* CuO (P63mc): LDA density of states within about 0.4 eV of the Fermi level 1.002 states/eV per atom
* ThMn12-type TiBe12, V_Be⁰ (14-fold site), 52-site supercell: LAK density of states within about 0.4 eV of the Fermi level 0.206 states/eV per atom
* SnGeCSi2 (Cm): LDA density of states within about 0.4 eV of the Fermi level 0.255 states/eV per atom
* W2MoReSe4S4, sheet: r²SCAN (remark: doubtful) density of states within about 0.4 eV of the Fermi level 0.260 states/eV per atom, spin polarisation near the Fermi level 42.25 %